{"formula": "ReYSr2O6 double perovskite", "xc": "r2SCAN shifted to the HSE06 gap", "refractive index at long wavelengths": 2.39, "electronic permittivity": 5.71, "refractive index at 589 nm": 1.89, "birefringence at long wavelengths": 0.321, "birefringence at 589 nm": 1.505, "onset of direct absorption at 1 per μm [eV]": 1.53}